Simulation summary

| Crystal | System | Method | Remark | Desorption energy E_des of the volatile product [eV] |
|---|---|---|---|---|
| (101) surface of α-cristobalite SiO₂ with a single-silanol density of 4.9 nm⁻² | etch step (*O)2SiF2 + HCl(g) + NH3(g) → (*O)SiClF2 + *OH + NH3(g) (HCl breaking the Si-O back bond, with NH3 as the proton's relay; once the site has reacted with 1 HF), 1.63 nm² slab model | HSE06-D3(BJ)//r²SCAN+rVV10 | not checked against measurements; a better way to the gas may need less | 0.73 |